Calculations on monoclinic InRb2CsCl4 (space group P2/m, monoclinic) with DFT (r2SCAN) yield a mean separation ⟨d⟩ between chlorine and its 6 closest neighbors of 3.332 Å.